Crystal; System; Functional; Remark; Result
a-SiO₂ slab with 4.1 surface OH per nm²; "reaction OH* + Si(OH)(OtBu)3 → C12H27O4Si* + H2O (Si(OH)(OtBu)3 = tris(tert-butoxy)(hydroxy)silane) at a full inhibitor layer of (dimethylamino)trimethylsilane (bound by SiMe3(NMe2) + H* → SiC3H9* + C2H7N; 2.8 per nm²), less one molecule per cell,, surface cell area 1.45 nm², p = 10 Pa"; transition-state theory on rev-vdW-DF2//r2SCAN+rVV10; "not checked against measurements; one patch of a glass that a learned potential made; the slab has a lower form; with estimated vibrations"; "Arrhenius activation energy for reaction from the adsorbed state (250 °C) 1.51 eV; log k (base 10, k in s⁻¹) for the surface reaction from the adsorbed state at 250 °C -2.1; log10 of the backward rate constant (s⁻¹) at 250 °C 8.5; Arrhenius activation energy for desorption of the gaseous product at 250 °C 0.18 eV; log10 k_des (k_des in s⁻¹) for the gaseous product at 250 °C 10.4; base-10 logarithm of the reactive sticking coefficient, 250 °C -14.5"
bare tungsten(110); "reaction Si(OH)(OtBu)3 → Si(OtBu)3* + OH* (Si(OH)(OtBu)3 = tris(tert-butoxy)(hydroxy)silane) at a full inhibitor layer of (dimethylamino)trimethylsilane (bound by SiMe3(NMe2) → SiC5H14N* + ½ H2; 2.0 per nm²), surface cell area 1.48 nm², p = 10 Pa"; transition-state theory on rev-vdW-DF2//r2SCAN+rVV10; "not checked against measurements; an unconfirmed saddle; its electronic state is in doubt; with estimated vibrations"; "Arrhenius activation energy for reaction from the adsorbed state (250 °C) 3.13 eV; log k (base 10, k in s⁻¹) for the surface reaction from the adsorbed state at 250 °C -18.7; base-10 logarithm of the reactive sticking coefficient, 250 °C -32.0"
bare Ru(10-10); "reaction MoO2Cl2 → MoO2Cl* + Cl* at a full inhibitor layer of aniline (bound by aniline → C6H6N* + ½ H2; 3.3 per nm²), less one molecule per cell,, 0.92 nm² cell, gas at 10 Pa"; transition-state theory on optB88-vdW//r2SCAN+rVV10; "not checked against measurements; from a constrained structure, not a true saddle; its electronic state is in doubt; r2SCAN+rVV10's magnetism here may be an artefact; with estimated vibrations"; "Arrhenius activation energy for reaction from the adsorbed state (400 °C) 0.60 eV; log k (base 10, k in s⁻¹) for the surface reaction from the adsorbed state at 400 °C 8.7; log10 of the backward rate constant (s⁻¹) at 400 °C 12.3; log₁₀ of the forward reaction rate per surface site (s⁻¹) at 400 °C, back reaction ignored 4.2"
adsorbate-free amorphous Al₂O₃; reaction RuCp2 → Ru(C5H5)* + C5H5* (RuCp2 = bis(cyclopentadienyl)ruthenium), surface cell area 1.11 nm², p = 10 Pa; transition-state theory on optB88-vdW//r2SCAN+rVV10; "r2SCAN+rVV10 missed its lab check on sticking probabilities; a lower path may exist; includes a rearrangement of the surface; one patch of a glass that a learned potential made"; "Arrhenius activation energy for reaction from the adsorbed state (250 °C) 2.48 eV; log k (base 10, k in s⁻¹) for the surface reaction from the adsorbed state at 250 °C -9.9; log₁₀ of the forward reaction rate per surface site (s⁻¹) at 250 °C, back reaction ignored -11.0"
amorphous HfO2 with 6.7 OH per nm²; reaction OH* + BuSH → SBu* + H2O (BuSH = butanethiol), 1.19 nm² cell, gas at 10 Pa; transition-state theory on ωB97M-V//r2SCAN+rVV10; "r2SCAN+rVV10 missed its lab check on sticking probabilities; one patch of a glass that a learned potential made"; "Arrhenius activation energy for reaction from the adsorbed state (250 °C) 0.70 eV; log k (base 10, k in s⁻¹) for the surface reaction from the adsorbed state at 250 °C 5.9; log10 of the backward rate constant (s⁻¹) at 250 °C 7.2; base-10 logarithm of the reactive sticking coefficient, 250 °C -1.9"
W native oxide, modeled as a-WO₃ with 4.1 OH/nm²; "reaction MoCl5 → MoCl4* + Cl* at a full inhibitor layer of acetic acid (bound by AcOH + OH* → C2H3O2* + H2O; 3.4 per nm²), surface cell area 1.46 nm², p = 10 Pa"; transition-state theory on optB88-vdW//r2SCAN+rVV10; "not checked against measurements; one patch of a glass that a learned potential made; with estimated vibrations"; "Arrhenius activation energy for reaction from the adsorbed state (400 °C) 0.50 eV; log k (base 10, k in s⁻¹) for the surface reaction from the adsorbed state at 400 °C 9.4; log10 of the backward rate constant (s⁻¹) at 400 °C 6.5; log₁₀ of the forward reaction rate per surface site (s⁻¹) at 400 °C, back reaction ignored 3.4"
model native oxide of Mo: a-MoO₃, 4.1 OH nm⁻²; "reaction [C2H3O2]* + MoO2Cl2 → Cl* + [C2H3O2]MoO2Cl* at a full inhibitor layer of acetic acid (bound by AcOH + OH* → C2H3O2* + H2O; 4.1 per nm²), surface cell area 1.46 nm², p = 10 Pa"; transition-state theory on r2SCAN+rVV10; "not checked against measurements; a structure isn't fully relaxed; from a constrained structure, not a true saddle; one patch of a glass that a learned potential made; the reference layer relaxed to a lower form; with estimated vibrations"; "Arrhenius activation energy for reaction from the adsorbed state (400 °C) 0.73 eV; log10(A / s⁻¹) for the reaction from the adsorbed state at 400 °C 13.2; log k (base 10, k in s⁻¹) for the surface reaction from the adsorbed state at 400 °C 7.7; log10 of the backward rate constant (s⁻¹) at 400 °C 6.9; log₁₀ of the forward reaction rate per surface site (s⁻¹) at 400 °C, back reaction ignored -0.7"
bare molybdenum(110); "reaction Mo(MeCp)(CO)2(NO) → O* + C8H7MoNO2* (Mo(MeCp)(CO)2(NO) = dicarbonyl(methylcyclopentadienyl)(nitrosyl)molybdenum) at a full inhibitor layer of aniline (bound by aniline → C6H6N* + ½ H2; 2.6 per nm²), less one molecule per cell,, surface cell area 1.54 nm², p = 10 Pa"; transition-state theory on optB88-vdW//r2SCAN+rVV10; "not checked against measurements; with estimated vibrations"; "Arrhenius activation energy for reaction from the adsorbed state (250 °C) 0.06 eV; log k (base 10, k in s⁻¹) for the surface reaction from the adsorbed state at 250 °C 12.5; log10 of the backward rate constant (s⁻¹) at 250 °C -18.9; base-10 logarithm of the reactive sticking coefficient, 250 °C 0.0"
clean TiN(100) surface; "reaction MoCl5 → MoCl4* + Cl* at a full inhibitor layer of benzoic acid (bound by PhCOOH → C7H5O2* + ½ H2; 5.6 per nm²), less one molecule per cell,, surface cell area 1.78 nm², p = 10 Pa"; transition-state theory on r2SCAN+rVV10; "not checked against measurements; each molecule is taken to wait as the bound ion; from a constrained structure, not a true saddle; the adsorbed precursor is ionized, so this holds only at about one per cell; the top may be a constrained point on the way into the layer; with estimated vibrations"; "Arrhenius activation energy for reaction from the adsorbed state (400 °C) 3.11 eV; log10(A / s⁻¹) for the reaction from the adsorbed state at 400 °C 11.2; log k (base 10, k in s⁻¹) for the surface reaction from the adsorbed state at 400 °C -12.1"
a-Si₃N₄ surface bearing 4.3 NH₂ groups and 4.3 NH groups per nm²; "reaction [C4H10O3Si]H* + MoCl5 → [C4H10O3Si]MoCl4* + HCl at a full inhibitor layer of butyltrihydroxysilane (bound by Si(nBu)(OH)3 + NH2* → SiC4H11O3* + NH3; 3.4 per nm²), surface cell area 1.16 nm², p = 10 Pa"; transition-state theory on r2SCAN+rVV10; "not checked against measurements; from a constrained structure, not a true saddle; its edge-sharing tetrahedra may be unusually reactive; its electronic state is in doubt; one patch of a glass that a learned potential made; the slab has a lower form; with estimated vibrations"; "Arrhenius activation energy for reaction from the adsorbed state (400 °C) 0.77 eV; log10(A / s⁻¹) for the reaction from the adsorbed state at 400 °C 10.7; log k (base 10, k in s⁻¹) for the surface reaction from the adsorbed state at 400 °C 4.9"
Si0.5Ge0.5(100), with OH on each dimer's Si and H on its Ge, on alternate sides of the row; reaction Ge-H* + Ru(EtCp)2 → Ge-Ru(EtCp)* + EtCpH (Ru(EtCp)2 = bis(ethylcyclopentadienyl)ruthenium), 1.22 nm² cell, gas at 10 Pa; transition-state theory on optB88-vdW//r2SCAN+rVV10; "r2SCAN+rVV10 missed its lab check on sticking probabilities; a lower path may exist; crowded by its periodic images; one random arrangement of the alloy"; "Arrhenius activation energy for reaction from the adsorbed state (250 °C) 1.91 eV; log k (base 10, k in s⁻¹) for the surface reaction from the adsorbed state at 250 °C -5.7; log10 of the backward rate constant (s⁻¹) at 250 °C 2.9; base-10 logarithm of the reactive sticking coefficient, 250 °C -13.4"
bare Cu(111); "reaction [C6H6N]* + CoCp(CO)2 → C5H5* + [C6H6N]Co(CO)2 (CoCp(CO)2 = dicarbonyl(cyclopentadienyl)cobalt) at a full inhibitor layer of aniline (bound by aniline → C6H6N* + ½ H2; 5.4 per nm²), less one molecule per cell,, 1.48 nm² cell, gas at 10 Pa"; transition-state theory on rev-vdW-DF2//r2SCAN+rVV10; "not checked against measurements; a higher saddle may lie on the way; a lower path may exist; an inhibitor lifts off the surface, over an unknown barrier; from a constrained structure, not a true saddle; with estimated vibrations"; "Arrhenius activation energy for reaction from the adsorbed state (250 °C) 2.67 eV; log k (base 10, k in s⁻¹) for the surface reaction from the adsorbed state at 250 °C -13.1; base-10 logarithm of the reactive sticking coefficient, 250 °C -27.5"